DFT results

When La4CuPdSn8 [Cm] is calculated with MACE-MPA-0 (machine-learned potential), the VRH shear modulus G is 32.83 GPa, the E$_{Hill}$ is 83.88 GPa, the ω$_{max}$(Γ) of the simulation cell is 218.4 cm^-1, the ΔE$_{mix}$ vs. Amm2 La$_2$CuSn$_4$ and Amm2 La$_2$PdSn$_4$ is -0.359 meV atom⁻¹, the VRH Poisson's ratio is 0.277 and the aggregate compressional wave velocity V$_P$ is 3.822 km s⁻¹. We ran PBEsol on triclinic niobium palladium sulfide (Nb$_2$PdS$_4$) [P$\bar{1}$] and found that its atomic volume is 16.9 Å³ per atom. We ran r2SCAN on the (101) face of tetragonal Nb$_5$Ga$_3$ intermetallic [I4/mcm] (d$_{slab}$ = 9.0 Å) and found that its WF is 4.06 eV. We ran PBEsol on lithium-site cadmium (Cd$_\text{Li}$) (7-fold site) in trigonal lithium cerium antimonide (Li$_3$CeSb$_2$) [P$\bar{3}$m1] (1 out of 27) and found that its lattice constant a is 4.543 Å, its c lattice constant is 7.259 Å, its ⟨d$_{NN}$⟩ (dopant site, 7-fold coordination) is 2.888 Å and its ΔV$_{atom}$/V$_{atom}$ is 0.499 %. When the (11$\bar{2}$0) face of rhombohedral Ti$_3$WRu$_4$ intermetallic [R$\bar{3}$m] (d$_{slab}$ = 8.6 Å) is calculated with HSE06, the calculated E$_{gap}$ is 0.00 eV. We ran r2SCAN on Zn substituting for Au (site 1 of 3) in La2Au4Al3Si [P-4m2] (1 in 16) and found that its substitution energy is 0.62 eV. We ran PET-OMat-S (machine-learned potential) on Ti substituting for Ge in hexagonal GeSb4Te7 [P-3m1] (1 in 4) (remark: doubtful: it includes the strain energy of another functional's geometry) and found that its substitution energy is -0.84 eV. When a neutral vacancy on the carbon sublattice (V$_\text{C}$) (site 4 of 4) in rhombohedral zirconium niobium carbide (Zr$_6$NbC$_7$) [R$\bar{3}$m] (supercell size: 42 atoms, reference: pure elements) is calculated with MACE-MPA-0 (machine-learned potential), the defect formation enthalpy ΔH$_f$ is 0.83 eV.